DFT results

At the PBEsol level, La2GaCoO6 [R-3] (on the lattice of La2InGaO6) shows a magnetization M of 0.36 Bohr magnetons per atom.
According to LDA, Mg5SSeTe3 [R3m] (+1.6% uniaxial strain along [0001], other dimensions held) has an elastic strain energy of 1.749 meV/atom and an axial stress under uniaxial loading (tensile positive) of 1.216 GPa.
According to PET-OMat-S (machine-learned potential), orthorhombic Ti-Nb-Ga-Al compound TiNbGaAl [Pmmm, no. 47] (+1% (100) biaxial strain) (remark: without LO-TO splitting) has a maximum zone-center phonon frequency (no LO-TO splitting) of 312 cm^-1.
At the r2SCAN level, cubic NaAgTe (sodium silver telluride) [F-43m, no. 216] (remark: doubtful) shows a cell volume per atom of 27.1 Å^3/atom.
According to HSE06, cubic Ru-Ni-Zn-Ga compound RuNiZnGa [F-43m, no. 216] has a bulk modulus of 192 GPa.
At the SevenNet-l3i5 (machine-learned potential) level, monoclinic V-Rh compound VRh [P2/m, no. 10] shows a formation energy of -0.38 eV per atom.
According to r2SCAN, tetragonal Ti-Nb-Ru-Al compound TiNbRuAl<sub>5</sub> [P4/mmm, no. 123] has a cell volume per atom of 15.3 Å^3/atom.
According to r2SCAN, rhombohedral CaSb<sub>2</sub>SnO<sub>6</sub> [R3, no. 146] (remark: without LO-TO splitting) has a maximum zone-center phonon frequency (no LO-TO splitting) of 717 cm^-1.